First-principles data

an O vacancy near the interface of nitrided SiO2 on 4H-SiC(11-20), 3.4 Å into the amorphous SiO2 from interface 1, at a site bonded to 2 Si / HISS (remark: one site in one model; a metastable level in HSE06; the same calculation in HSE06 missed its lab check) / (+2/+1) charge transition level above the VBM of 4H-SiC: 0.53 eV